Calculated properties

Crystal  Space group  System  Method  Remark  Result
InGaZnO₄  P2/m, monoclinic  defect pair of F at an interstitial site and Zn-site Li, row-ordered Ga/Zn, q = +1, S = 3/2, approximately C1 symmetry  HSE06 hybrid DFT  -  net spin on all the F atoms 0.05 electrons; net spin on all the Ga atoms -0.05 electrons; net spin on all the In atoms -0.01 electrons; net spin on all the Li atoms 0.00 electrons; net spin on all the O atoms 2.98 electrons; net spin on all the Zn atoms 0.04 electrons
monoclinic ZrO₂  -  defect pair of Zr-site Y and O-site F, net charge -1, electron spin 1/2, host O site with 3 bonds to Zr averaging 2.09 Å, symmetry close to C1  DD-PBE0 on HSE06 geometries  -  net spin on all the F atoms 0.01 electrons; net spin on all the O atoms 0.30 electrons; net spin on all the Y atoms 0.00 electrons; net spin on all the Zr atoms 0.69 electrons
hafnon (HfSiO₄)  -  defect pair of an O vacancy and O-site F, Q = -2, S = 1/2, point group ~Cs  DD-PBE0 on HSE06 geometries  -  net spin on all the F atoms 0.00 electrons; net spin on all the Hf atoms 0.49 electrons; net spin on all the O atoms 0.28 electrons; net spin on all the Si atoms 0.24 electrons
polar orthorhombic HfO₂  Pca2₁, orthorhombic  defect pair of O-site F and O-site F, S = 1/2 center of charge +1 and roughly C1 symmetry, on one O site coordinated by 3 Hf at 2.10 Å on average and another by 3 Hf at 2.10 Å on average  HSE06 hybrid DFT  this charge is never the stable one; the electron may be partly the host's own  net spin on all the F atoms 0.08 electrons; net spin on all the Hf atoms 0.62 electrons; net spin on all the O atoms 0.30 electrons
GaN  -  defect pair of F at an interstitial site and Ga-site Fe, Q = -1, S = 5/2, point group ~Cs  r2SCAN on HSE06 geometries  -  net spin on all the F atoms 0.07 electrons; net spin on all the Fe atoms 4.03 electrons; net spin on all the Ga atoms 0.10 electrons; net spin on all the N atoms 0.80 electrons
HfZrO4  Pc  F on O's site next to Ti on Hf's site, polar orthorhombic phase, Hf and Zr in alternate (001) planes, charge -1, spin 1, on the O site with 2 Hf and 1 Zr at a mean 2.11 Å, about C1 symmetry  PBEsol on HSE06 geometries  -  net spin on all the F atoms 0.03 electrons; net spin on all the Hf atoms 0.06 electrons; net spin on all the O atoms 0.28 electrons; net spin on all the Ti atoms 1.42 electrons; net spin on all the Zr atoms 0.21 electrons